Calculated properties

r²SCAN+rVV10 run on clean 2×1-reconstructed Si(001) surface, band of the antisymmetric stretch of H bonded to two Si (one mode per cell) at the reacting site after the step Si2H6(g) → Si2H5* + H* (at the two atoms of one dimer (bare Si and bare Si)), cell area 2.4 nm² (remark: not checked against measurements; this method's intensities are noisy on Si and Ge, and weak ones by twofold or more; the product may have lower forms) finished: out-of-plane IR intensity per cell = 110 km/mol
r²SCAN+rVV10 run on amorphous SiO2 with 4.1 OH/nm², band of the antisymmetric deformation of SiH3 bonded to O (2 modes per cell) at the reacting site before the step O-H* + O-SiH3* → (O)2SiH2* + H2 (earlier: SiH3(NiPr2) binds at O-H and loses NiPr2 as HNiPr2), cell area 1.5 nm² (remark: not checked against measurements; one small patch, and a learned potential made the glass) finished: out-of-plane IR intensity per cell = 12 km/mol
DFT-PBEsol run on hydroxylated monoclinic ZrO2(-111), with 2.3 terminal OH, 2.3 bridging OH and 2.3 H2O per nm², band of the O-H stretch of hydrogen-bonded OH2 bonded to Zr (3 modes per cell), 1.3 nm² cell (remark: not checked against measurements) finished: out-of-plane IR intensity per cell = 23 km/mol
r²SCAN+rVV10 run on β-Si3N4(0001) with surface densities of 6.0 nm⁻² for NH2 and 6.0 nm⁻² for NH, band of the umbrella of CH3 bonded to Si (one mode per cell) at the reacting site after the step N-H* + SiMe2(NMe2)2 → N-SiMe(NMe2)2* + CH4, cell area 1.5 nm² (remark: not checked against measurements; the product may have lower forms) finished: out-of-plane IR intensity per cell = 5.3 km/mol
DFT-PBEsol run on amorphous Ta2O5 with 4.7 OH per nm², band of the torsion of OH bonded to Ta (mixed with the Ta-O stretch of OH bonded to Ta; one mode per cell), 1.3 nm² cell (remark: not checked against measurements; one small patch, and a learned potential made the glass) finished: out-of-plane IR intensity per cell = 2.0 km/mol
r²SCAN+rVV10 run on OH/H-terminated Ge(100)-(2×1) (one of each per dimer, all OH on the same side of the dimer row), band of the antisymmetric deformation of CH3 bonded to N (12 modes per cell) at the reacting site after the step O-H* + Hf(NMe2)4 → O-Hf(NMe2)3* + HNMe2, cell area 1.3 nm² (remark: not checked against measurements; this method's intensities are noisy on Si and Ge, and weak ones by twofold or more; the product may have lower forms) finished: out-of-plane IR intensity per cell = 18 km/mol
DFT-PBEsol run on OH-covered monoclinic HfO2(-111) (2.3 terminal OH nm⁻², 2.3 bridging OH nm⁻²), band of the antisymmetric deformation of CH3 bonded to C (2 modes per cell) at the reacting site after the step O-H* + ZnEt2 → O-ZnEt* + C2H6, cell area 1.3 nm² (remark: not checked against measurements; the product may have lower forms) finished: out-of-plane IR intensity per cell = 2.0 km/mol
rev-vdW-DF2 run on bare Ru(0001) surface, band of the antisymmetric deformation of CH3 bonded to C (2 modes per cell) at the reacting site before the step Et* + H* → C2H6 (earlier: C2H6 dissociates at a bond to H), cell area 1.0 nm² (remark: not checked against measurements) finished: out-of-plane IR intensity per cell = 0.7 km/mol